Simulation summary

Ag2Cl6Sn (R-3) was studied in PET-MAD-S 1.6 (machine-learned potential), where its cell volume per atom equals 26 Å3/atom.
Zn2Al (Cmmm) was studied in vdW-DF-cx, where its cell volume per atom equals 15 Å3/atom.
CaCl6Mn (C2) was studied in r²SCAN+rVV10 (remark: doubtful), where its hole effective mass (harmonic mean over directions) equals 2.705 m_0.
Within DFT (PBEsol), Au2Ga2P2SbAs (P2) is found to have an incompressibility of 71 GPa.
AgInMg2Te4 (I-42m) was studied in PET-MAD-S 1.6+D3(BJ) (machine-learned potential), where its cell volume per atom equals 33 Å3/atom.
Within rVV10, PtS3Se3Ti2 (P3m1) is found to have a wavenumber of the lowest-lying optical phonon at the Brillouin zone centre (negative if imaginary) of 24.04 cm^-1.
Within DFT (r2SCAN), TiIr4Al5 (P4/mmm) is found to have a unit-cell parameter a of 2.957 angstrom, a cell length c of 15.99 angstrom, a ρ of 11.30 g/cm^3 and a mean NN distance of 2.607 angstrom.
AgCuF6 (R-3) (+2.4% biaxial strain in the (11-20) plane, other dimensions held) was studied in r²SCAN+D4, where its maximum spin magnetic moment on a single atom equals 1.058 μ_B, its strain energy equals 4.856 meV/atom and its mean biaxial stress (tension positive) equals 2.576 GPa.
Within DFT-LDA, Sc2ZnAl (P4/mmm) (+2% biaxial strain in the (110) plane) is found to have a N(E) within ~0.2 eV of E_F of 0.683 states/eV per atom and an average electron speed at the Fermi level of 3.317 10⁵ m/s.
KSSeY (R3m) was studied in DFT (r2SCAN), where its cell volume per atom equals 27 Å3/atom.
Within DFT (PBEsol), W2Ru5Al (Amm2) is found to have a cell volume per atom of 14 Å3/atom.
Mg3HgTe4 (P-43m) (at 2 GPa) was studied in hybrid DFT (HSE06), where its cell volume per atom equals 33 Å3/atom.